We ran RPBE//rev-vdW-DF2 on the reaction CH3OH* → CH3* + OH* on Ru(10-11) and found that its activation barrier relative to the adsorbed reactant is 1.56 eV and its energy of the activated complex relative to the reactant in the gas phase is 1.33 eV.
We ran r²SCAN+rVV10//rev-vdW-DF2 on *Al(CH3)F → *Al(CH3) + *F on Al3Ta(110) (Al-terminated) (remark: the same calculation in rev-vdW-DF2 missed its lab check; the top lies below the separated reactants or products) and found that its activation barrier relative to the adsorbed reactant is 0.66 eV.
We ran RPBE//rev-vdW-DF2 on CHNH2(a) → NH2(a) + CH(a) at the Si-terminated NiSi2(111) surface and found that its activation barrier relative to the adsorbed reactant is 1.23 eV.
When the reaction MoOCl* → MoCl* + O* on Si-terminated Mo5Si3(110) is calculated with r²SCAN+rVV10//rev-vdW-DF2 (remark: the same calculation in rev-vdW-DF2 missed its lab check; the saddle has no imaginary mode on a rigid slab), the activation barrier relative to the adsorbed reactant is 0.22 eV.
We ran RPBE//rev-vdW-DF2 on CH3N* → CH3* + N* on Mo(111) and found that its activation barrier relative to the adsorbed reactant is 1.00 eV.
When the PO(a) → O(a) + P(a) dissociation step on the Si-terminated CoSi2(111) facet is calculated with rev-vdW-DF2 (remark: this method missed its lab check), the activation barrier relative to the adsorbed reactant is 0.86 eV.
We ran rev-vdW-DF2 on the dissociation step *RhCl(PF3) → *RhCl + *PF3 on the (211) facet of Rh (remark: this method missed its lab check) and found that its activation barrier relative to the adsorbed reactant is 0.27 eV.
We ran rev-vdW-DF2 on the reaction Mo(CH3C(CH2)(CH3)N)((CH3)3CN)(N(CH3)2)2* → Mo((CH3)3CN)(N(CH3)2)2* + CH3C(CH2)(CH3)N* on Si-terminated hexagonal MoSi2(10-11) (remark: this method missed its lab check; the saddle has no imaginary mode on a rigid slab; the barrier may be too low, as DFT didn't follow the whole path) and found that its activation barrier relative to the adsorbed reactant is 0.96 eV.
We ran rev-vdW-DF2 on SiF2N(CH3)2(ads) → SiFN(CH3)2(ads) + F(ads) on Si-terminated C54-phase TiSi2(111) (remark: this method missed its lab check) and found that its activation barrier relative to the adsorbed reactant is 0.85 eV.
We ran RPBE//rev-vdW-DF2 on the elementary step Mo(NH2)Cl4* → Mo(NH2)Cl3* + Cl* on β-Mo2N(001) (Mo/N termination) and found that its activation barrier relative to the adsorbed reactant is 0.29 eV.
When the dissociation step *IrO(CH2CHCHCH2) → *IrO + *CH2CHCHCH2 on the (111) facet of Ir is calculated with optB88-vdW//rev-vdW-DF2 (remark: the same calculation in rev-vdW-DF2 missed its lab check), the activation barrier relative to the adsorbed reactant is 0.62 eV.
We ran RPBE//rev-vdW-DF2 on the reaction Al(N(CH3)2)(CH3)* → Al(N(CH3)2)* + CH3* on Al-terminated Al3Ti(110) and found that its activation barrier relative to the adsorbed reactant is 1.22 eV.
When CH2CH* → CH2* + CH* on Al/Co-terminated CoAl(110) is calculated with optB88-vdW//rev-vdW-DF2 (remark: the same calculation in rev-vdW-DF2 missed its lab check), the activation barrier relative to the adsorbed reactant is 1.25 eV.
We ran RPBE//rev-vdW-DF2 on the reaction SiH2F2* → SiHF2* + H* on Ru/Si-terminated CsCl-type RuSi(110) (remark: it probably has a faster way to split) and found that its activation barrier relative to the adsorbed reactant is 0.41 eV and its energy of the activated complex relative to the reactant in the gas phase is -0.53 eV.
We ran rev-vdW-DF2 on the surface step SiH2OC(CF3)(CHC(CF3)(O))* → SiHOC(CF3)(CHC(CF3)(O))* + H* on the Cu(111) surface (remark: this method missed its lab check) and found that its activation barrier relative to the adsorbed reactant is 0.40 eV.
We ran RPBE//rev-vdW-DF2 on the reaction O3* → O2* + O* on Pt(111) (remark: it probably has a faster way to split) and found that its activation barrier relative to the adsorbed reactant is 0.12 eV and its energy of the activated complex relative to the reactant in the gas phase is -0.90 eV.
When Al(CH2CHCH2)(CH3)* → Al(CH2CHCH2)* + CH3* on Al/Rh-terminated RhAl(110) is calculated with r²SCAN+rVV10//rev-vdW-DF2 (remark: the same calculation in rev-vdW-DF2 missed its lab check), the activation barrier relative to the adsorbed reactant is 1.05 eV.
We ran r²SCAN+rVV10//rev-vdW-DF2 on the elementary step CNH* → CN* + H* at the Ni/Si-terminated (111) surface of NiSi (remark: the same calculation in rev-vdW-DF2 missed its lab check) and found that its activation barrier relative to the adsorbed reactant is 1.21 eV.
When the elementary step Ta(NH2)Cl3* → Ta(NH)Cl3* + H* on the N-terminated (10-11) surface of ε-phase TaN is calculated with RPBE//rev-vdW-DF2 (remark: the saddle is mainly another motion than the bond's breaking; further bonds break past the saddle), the activation barrier relative to the adsorbed reactant is 0.97 eV.
We ran optB88-vdW//rev-vdW-DF2 on CHNH* → CH* + NH* on N/Ti-terminated TiN(100) (remark: the same calculation in rev-vdW-DF2 missed its lab check) and found that its activation barrier relative to the adsorbed reactant is 1.75 eV.
When *SiCl3N(C(CH3)(NCH3))(CH3) dissociation to *SiCl2N(C(CH3)(NCH3))(CH3) + *Cl on the Si termination of RhSi(011) (MnP-type cell with b < a < c) is calculated with rev-vdW-DF2 (remark: this method missed its lab check; a lower, chelated state may have been missed; the saddle is mainly another motion than the bond's breaking), the activation barrier relative to the adsorbed reactant is 0.45 eV.
When the reaction Ni(Cp)* → Ni(cyclo[CCHCHCHCH])* + H* on Al/Ni-terminated NiAl(110) precovered with 3.2 I per nm² (simulation cell of 0.94 nm² in the surface plane) is calculated with RPBE//rev-vdW-DF2 (remark: the barrier may be too high, as the path starts above the reactants' lowest state), the activation barrier relative to the adsorbed reactant is 2.21 eV and the E_a of the reverse step, with the products adsorbed apart as the reference is 0.70 eV.
We ran RPBE//rev-vdW-DF2 on the reaction CCCC(C)O* → CCCCC* + O* on Al-terminated θ-CuAl2(001) (remark: the surface itself rearranges) and found that its activation barrier relative to the adsorbed reactant is 0.77 eV.
We ran r²SCAN+rVV10//rev-vdW-DF2 on the reaction Ni(cyclo[CCHCHCHCH])* → Ni* + cyclo[CCHCHCHCH]* on Ni(111) (remark: the same calculation in rev-vdW-DF2 missed its lab check; the saddle has no imaginary mode on a rigid slab; the top lies below the separated reactants or products) and found that its activation barrier relative to the adsorbed reactant is 0.80 eV.
When the reaction cyclo[C(CHCH3)CHCHCHCH]* → cyclo[C(CHCH2)CHCHCHCH]* + H* on Ni-terminated δ-Ni2Si(100) (axes b < a < c) is calculated with rev-vdW-DF2 (remark: this method missed its lab check), the activation barrier relative to the adsorbed reactant is 0.73 eV and the energy of the activated complex relative to the reactant in the gas phase is -1.97 eV.
We ran rev-vdW-DF2 on the reaction Co(CH2CHCH2)* → Co* + CH2CHCH2* on Co/Si-terminated CoSi(100) (remark: this method missed its lab check; DFT didn't follow the whole path) and found that its activation barrier relative to the adsorbed reactant is 1.18 eV.
When *H2O → *OH + *H on TaSi2(10-12) (Si-terminated) is calculated with optB88-vdW//rev-vdW-DF2 (remark: the same calculation in rev-vdW-DF2 missed its lab check; the surface itself rearranges), the activation barrier relative to the adsorbed reactant is 0.37 eV and the energy of the activated complex relative to the reactant in the gas phase is -0.07 eV.
When the reaction SiN* → N* + Si* on Si-terminated NbSi2(10-12) is calculated with rev-vdW-DF2 (remark: this method missed its lab check), the activation barrier relative to the adsorbed reactant is 1.07 eV.
We ran r²SCAN+rVV10//rev-vdW-DF2 on the elementary step Ti(C2H4)I3* → TiI3* + C2H4* on Al-terminated γ-phase TiAl(110) (remark: the same calculation in rev-vdW-DF2 missed its lab check; the energy of spin polarization is rev-vdW-DF2's; the slab's lower magnetic state isn't used) and found that its activation barrier relative to the adsorbed reactant is 0.56 eV.